{"formula": "NaPSe3", "sg": "#2", "case": "neutral Se monovacancy (site 1 of 3), 30 atoms per supercell, pure elements as reference", "xc": "DFT (PBEsol)", "formation energy [eV]": 1.0}
{"formula": "hafnium gallium nitride (Hf2GaN)", "sg": "#194", "case": "neutral Hf monovacancy, 32 atoms per supercell, pure elements as reference", "xc": "r2SCAN meta-GGA", "formation energy [eV]": 2.7}
{"formula": "MnFe6Ga intermetallic", "sg": "#187", "case": "neutral Ga-on-Fe antisite defect (site 2 of 2), 24 atoms per supercell, pure elements as reference", "xc": "r2SCAN meta-GGA", "formation energy [eV]": -0.5}
{"formula": "MgYScAl intermetallic", "sg": "#216", "case": "neutral Mg monovacancy, 32 atoms per supercell, pure elements as reference", "xc": "DFT (PBEsol)", "formation energy [eV]": 0.9}
{"formula": "yttrium iridium germanide (Y4Ir7Ge6)", "sg": "#229", "case": "neutral Ge-on-Ir antisite defect (4-fold site), 34 atoms per supercell, pure elements as reference", "xc": "DFT (PBEsol)", "formation energy [eV]": 0.6}
{"formula": "alpha-niobium dioxide", "sg": "#88", "case": "neutral Nb monovacancy (site 2 of 2), 48-atom cell, O-rich growth conditions", "xc": "LAK", "remark": "doubtful: it includes the strain energy of another functional's geometry", "formation energy [eV]": -4.7}
{"formula": "BaPtIn3 intermetallic", "sg": "#129", "case": "neutral In self-interstitial, 30 atoms per supercell, pure elements as reference", "xc": "r²SCAN+SOC", "remark": "doubtful: it includes the strain energy of another functional's geometry", "formation energy [eV]": 1.1}
{"formula": "barium strontium aluminum oxide (BaSrAl4O8)", "sg": "#162", "case": "neutral O monovacancy (4-fold site), 42 atoms per supercell, pure elements as reference", "xc": "r2SCAN meta-GGA", "formation energy [eV]": 6.7}
{"formula": "Hg7SeTe6", "sg": "#8", "case": "neutral Hg-on-Te antisite defect (site 4 of 6), 42 atoms per supercell, pure elements as reference", "xc": "r2SCAN meta-GGA", "remark": "doubtful", "formation energy [eV]": 1.7}
{"formula": "strontium calcium silicide (SrCaSi)", "sg": "#157", "case": "neutral interstitial N atom, 27 atoms per supercell, pure elements as reference", "xc": "DFT (PBEsol)", "formation energy [eV]": -1.5}
{"formula": "scandium hafnium nitride (Sc4HfN4)", "sg": "#166", "case": "neutral Hf monovacancy, 36 atoms per supercell, pure elements as reference", "xc": "DFT (PBEsol)", "formation energy [eV]": 4.7}
{"formula": "gallium aluminum antimonide (Ga2Al3Sb5)", "sg": "#119", "case": "neutral Ga monovacancy, 30 atoms per supercell, pure elements as reference", "xc": "r2SCAN meta-GGA", "formation energy [eV]": 2.9}
{"formula": "Y3Ir2Ga9 intermetallic", "sg": "#12", "case": "neutral Ir monovacancy, 28 atoms per supercell, pure elements as reference", "xc": "MACE-MPA-0 (machine-learned potential)", "formation energy [eV]": 1.2}
{"formula": "Nb6PtAl intermetallic", "sg": "#200", "case": "neutral Pt-on-Nb antisite defect, 32 atoms per supercell, pure elements as reference", "xc": "PET-MAD-S 1.6 (machine-learned potential)", "formation energy [eV]": -0.9}
{"formula": "CsTe2O6", "sg": "Fd-3m", "case": "neutral Cs interstitial, 36-atom cell, from the pure elements", "xc": "PET-OMat-S (machine-learned potential)", "formation energy [eV]": 0.7}
{"formula": "MgPt6Bi intermetallic", "sg": "#123", "case": "neutral Mg self-interstitial, 32 atoms per supercell, pure elements as reference", "xc": "PET-OMAD-S (machine-learned potential)", "formation energy [eV]": 2.6}
{"formula": "Sn3Ge2Si3", "sg": "#156", "case": "neutral Si monovacancy (site 3 of 3), 32 atoms per supercell, pure elements as reference", "xc": "HSE06 hybrid DFT", "remark": "doubtful: it includes the strain energy of another functional's geometry", "formation energy [eV]": 0.0}
{"formula": "scandium indium sulfide (ScIn2S4)", "sg": "#74", "case": "neutral S monovacancy (next to 2 In and 2 Sc), 28 atoms per supercell, pure elements as reference", "xc": "r2SCAN meta-GGA", "formation energy [eV]": 1.9}
{"formula": "Rb2GeClBr3", "sg": "#71", "case": "neutral Br monovacancy (6-fold site), 35 atoms per supercell, pure elements as reference", "xc": "vdW-DF2", "remark": "doubtful: it includes the strain energy of another functional's geometry", "formation energy [eV]": 2.3}
{"formula": "In2S", "sg": "R-3m", "case": "neutral S vacancy, 24-atom cell, In-rich", "xc": "vdW-DF3-opt1", "remark": "doubtful: it includes the strain energy of another functional's geometry", "formation energy [eV]": 0.5}
{"formula": "Ca5Cu2In intermetallic", "sg": "#69", "case": "neutral In-on-Ca antisite defect (14-fold site), 32 atoms per supercell, pure elements as reference", "xc": "DFT (PBEsol)", "formation energy [eV]": -0.3}
{"formula": "scandium indium aluminum nitride (Sc3In2AlN6)", "sg": "#10", "case": "neutral In monovacancy, 24 atoms per supercell, pure elements as reference", "xc": "DFT (PBEsol)", "remark": "doubtful", "formation energy [eV]": 4.3}
{"formula": "In3Ga3AlSb7", "sg": "Cm", "case": "neutral Ga-on-Sb antisite (site 6 of 7), 42-atom cell, from the pure elements", "xc": "DFT-LDA", "remark": "doubtful: it includes the strain energy of another functional's geometry", "formation energy [eV]": 1.2}
{"formula": "IrCu2Al3 intermetallic", "sg": "#123", "case": "neutral interstitial N atom, 24 atoms per supercell, pure elements as reference", "xc": "DFT-LDA", "remark": "doubtful: it includes the strain energy of another functional's geometry", "formation energy [eV]": -0.4}
{"formula": "ScGe2TaO8", "sg": "I-4", "case": "neutral O vacancy (site 2 of 2), 24-atom cell, from the pure elements", "xc": "HSE06 hybrid DFT", "formation energy [eV]": 3.9}
{"formula": "magnesium zinc sulfide (MgZnS2)", "sg": "#115", "case": "neutral interstitial He atom, +1.5% biaxial (001) strain, 32-atom supercell, elemental reference states", "xc": "LAK", "remark": "doubtful: it includes the strain energy of another functional's geometry", "formation energy [eV]": 0.7}
{"formula": "Fe2Pd6Au", "sg": "Fmmm", "case": "neutral Pd-on-Fe antisite, 27-atom cell, from the pure elements", "xc": "r²SCAN+rVV10", "remark": "doubtful: it includes the strain energy of another functional's geometry", "formation energy [eV]": 0.1}
{"formula": "HfTiAl4 intermetallic", "sg": "#216", "case": "neutral Ti monovacancy, 48 atoms per supercell, pure elements as reference", "xc": "AM05", "remark": "doubtful: it includes the strain energy of another functional's geometry", "formation energy [eV]": 3.0}
{"formula": "ZrTiGeSi3", "sg": "#20", "case": "neutral Si monovacancy (10-fold site), 36 atoms per supercell, pure elements as reference", "xc": "DFT (PBEsol)", "formation energy [eV]": 2.1}
{"formula": "rubidium palladium silver fluoride (Rb2PdAgF6)", "sg": "#139", "case": "neutral Ag self-interstitial, 30 atoms per supercell, pure elements as reference", "xc": "DFT-LDA", "remark": "doubtful: it includes the strain energy of another functional's geometry", "formation energy [eV]": 1.6}
{"formula": "PtAgBi2O6", "sg": "R3", "case": "neutral H interstitial, 30-atom cell, from the pure elements", "xc": "HSE06 hybrid DFT", "remark": "doubtful: it includes the strain energy of another functional's geometry", "formation energy [eV]": -1.3}
{"formula": "VWRu6 intermetallic", "sg": "#187", "case": "neutral Ru monovacancy (site 1 of 2), 24 atoms per supercell, pure elements as reference", "xc": "AM05", "remark": "doubtful: it includes the strain energy of another functional's geometry", "formation energy [eV]": 3.0}